Zr2TiPb3O9 (Cmmm), under an applied pressure of 6 GPa by DFT-LDA => calculated minimum direct energy gap 2.398 eV
α-tin monoxide (P4/nmm), +0.5% isotropic strain within the (001) plane by optB88-vdW => calculated minimum direct energy gap 1.995 eV; vs expt.: unstrained SnO (P4/nmm): smallest direct gap 2.27 eV
CuLaSTe (P2_1/c), +1.5% isotropic strain within the (010) plane by PBE+D3 => calculated minimum direct energy gap 0.396 eV
ScInSTe2, nanosheet, both in-plane lattice constants changed by +2% by LAK => calculated minimum direct energy gap 1.509 eV